LAK on r²SCAN+rVV10 geometries predicts that Se-site-doped 2H-MoSe<sub>2</sub> (P63/mmc) with an atomic ratio Te/(Se + Te) of 1% (3.2×10²⁰ cm⁻³) (bulk layered structure, periodically repeated neutral impurities, r2SCAN+rVV10 lattice of the pure host, spin-orbit coupling not included) (remark: not checked against measurements) has a doped-to-undoped conduction band velocity ratio at the filling level for one electron per dopant, corrected for supercell band folding of 1.01, a Bloch character of the unfolded conduction band at the filling level for one electron per dopant atom of 99 %, a contribution of tellurium orbitals to the conduction band at the hypothetical Fermi surface for one electron per dopant of 0.5 % and a contribution of the replaced host atom to the conduction band before doping, at the Fermi level for one electron per dopant of 0.2 %. HSE06 on r²SCAN geometries gives O-doped cubic BN (F-43m) with 1.56% of the N sites substituted (1.3×10²¹ cm⁻³) (without spin-orbit coupling, periodic arrangement of neutral dopant atoms, undoped bulk r2SCAN cell dimensions) (remark: not checked against measurements; the mass is rough, as the band is strongly mixed) a Fermi velocity relative to that of the undoped band, corrected for supercell zone folding of 0.99. LAK on r²SCAN geometries gives Se-site-doped ZnSe (F-43m) with 6.9×10²⁰ P atoms per cm³ (3.12% of that sublattice) (without spin-orbit coupling, periodic arrangement of neutral dopant atoms, undoped bulk r2SCAN cell dimensions) (remark: not checked against measurements) a Fermi velocity relative to that of the undoped band, corrected for supercell zone folding of 0.97, an unfolded-band spectral weight at k<sub>F</sub> of 77 %, a projection of the band onto P atoms at the Fermi surface of 12 % and a band weight on replaced host atom (undoped, at FS) of 2.4 %. HSE06 on r²SCAN geometries gives ZnTe:I (F-43m, [I] = 1.1×10²¹ cm⁻³, 6.25% of the Te sublattice) (ordered doping with neutral centers, lattice parameters constrained to undoped r2SCAN+rVV10 values, excluding spin-orbit coupling) (remark: not checked against measurements) a Fermi velocity relative to that of the undoped band, corrected for supercell zone folding of 0.97, an unfolded-band spectral weight at k<sub>F</sub> of 95 %, a projection of the band onto I atoms at the Fermi surface of 3.9 % and a band weight on replaced host atom (undoped, at FS) of 2.8 %. r²SCAN gives Si<sub>3</sub>Ge (P-4m2) doped with bismuth to 1.9×10²⁰ cm⁻³ (1.56% of the germanium sites) (ordered alloy, periodically repeated neutral dopants, lattice constants fixed at the undoped r2SCAN values, no SOC) (remark: not checked against measurements) a Fermi velocity relative to that of the undoped band, corrected for supercell zone folding of 0.99, an unfolded-band spectral weight at k<sub>F</sub> of 86 %, a projection of the band onto Bi atoms at the Fermi surface of 4.3 % and a band weight on replaced host atom (undoped, at FS) of 0.6 %. TASK on r²SCAN geometries gives InGaZnO<sub>4</sub> (space group R3m) doped with 1.4×10²¹ cm⁻³ Mn on 11.1% of the In sites (layered Ga/Zn ordering, periodically repeated neutral impurities, r2SCAN lattice of the pure host crystal, spin-orbit coupling not included) (remark: not checked against measurements) a doped-to-undoped conduction band velocity ratio at the filling level for one electron per dopant, corrected for supercell band folding of 0.96, a Bloch character of the unfolded conduction band at the filling level for one electron per dopant atom of 94 %, a contribution of manganese orbitals to the conduction band at the hypothetical Fermi surface for one electron per dopant of 2.8 % and a contribution of the replaced host atom to the conduction band before doping, at the Fermi level for one electron per dopant of 2.8 %. LAK on r²SCAN geometries gives heavily Sb-doped diamond (Fd-3m, doping concentration 1.4 × 10²¹ cm⁻³, 0.781% of C lattice sites) (without spin-orbit coupling, periodic arrangement of neutral dopant atoms, undoped bulk r2SCAN cell dimensions) (remark: not checked against measurements) a Fermi velocity relative to that of the undoped band, corrected for supercell zone folding of 0.99, an unfolded-band spectral weight at k<sub>F</sub> of 82 %, a projection of the band onto Sb atoms at the Fermi surface of 7.2 % and a band weight on replaced host atom (undoped, at FS) of 0.8 %. LAK on r²SCAN geometries predicts that GaAlAs2 (P-4m2) with Zn on 3.12% of the Al sites (3.4×10²⁰ cm⁻³) (ordered alloy, periodic array of neutral dopants, at the undoped r2SCAN lattice, no spin-orbit coupling) (remark: not checked against measurements) has a Fermi velocity relative to that of the undoped band, corrected for supercell zone folding of 0.95, an unfolded-band spectral weight at k<sub>F</sub> of 88 %, a projection of the band onto Zn atoms at the Fermi surface of 2.7 % and a band weight on replaced host atom (undoped, at FS) of 0.3 %. r²SCAN on r²SCAN+rVV10 geometries gives 2H-MoTe2 (P63/mmc) with O on 1% of the Te sites (2.6×10²⁰ cm⁻³) (bulk layered crystal, periodic array of neutral dopants, at the undoped r2SCAN+rVV10 lattice, no spin-orbit coupling) (remark: not checked against measurements) a doped-to-undoped conduction band velocity ratio at the filling level for one electron per dopant, corrected for supercell band folding of 0.93, a Bloch character of the unfolded conduction band at the filling level for one electron per dopant atom of 96 %, a contribution of oxygen orbitals to the conduction band at the hypothetical Fermi surface for one electron per dopant of 0.7 % and a contribution of the replaced host atom to the conduction band before doping, at the Fermi level for one electron per dopant of 0.2 %. TASK on r²SCAN geometries predicts that As-site-doped AlAs (F-43m) with 3.4×10²⁰ Se atoms per cm³ (1.56% of that sublattice) (without spin-orbit coupling, periodic arrangement of neutral dopant atoms, undoped bulk r2SCAN cell dimensions) (remark: not checked against measurements) has a Fermi velocity relative to that of the undoped band, corrected for supercell zone folding of 1.01, an unfolded-band spectral weight at k<sub>F</sub> of 96 %, a projection of the band onto Se atoms at the Fermi surface of 2.0 % and a band weight on replaced host atom (undoped, at FS) of 0.7 %. TASK on r²SCAN geometries gives Ta-doped cubic SrTiO<sub>3</sub> (Pm-3m) with 12.5% of the Ti sites substituted (2.1×10²¹ cm⁻³) (without spin-orbit coupling, periodic arrangement of neutral dopant atoms, undoped bulk r2SCAN cell dimensions) (remark: not checked against measurements; forms that distort the whole host were lower) a Fermi velocity relative to that of the undoped band, corrected for supercell zone folding of 1.04, an unfolded-band spectral weight at k<sub>F</sub> of 99 %, a projection of the band onto Ta atoms at the Fermi surface of 6.3 % and a band weight on replaced host atom (undoped, at FS) of 12 %. r²SCAN gives GaSb (F-43m) with Hg on 3.12% of the Ga sites (5.5×10²⁰ cm⁻³) (periodic array of neutral dopants, at the undoped r2SCAN+rVV10 lattice, no spin-orbit coupling) (remark: not checked against measurements) a Fermi velocity relative to that of the undoped band, corrected for supercell zone folding of 0.99, an unfolded-band spectral weight at k<sub>F</sub> of 87 %, a projection of the band onto Hg atoms at the Fermi surface of 3.1 % and a band weight on replaced host atom (undoped, at FS) of 0.7 %.